Sn3NbS3Se5 (P3m1) / rev-vdW-DF2 / theoretical bandgap: 0.0 eV
tetragonal Co5Pt4 (#139) / PBEsol / net spin moment: 1.1 μ_B/atom
cubic CsHg (#221) / vdW-DF3-opt2 / density of states N(E) averaged over approximately EF ± 0.2 eV: 1.173 states/eV per atom / average electron speed at the Fermi level: 4.708 10⁵ m/s
chalcopyrite MgSiP2, -0.5% [100] uniaxial strain / PBEsol / me*: 0.34 m₀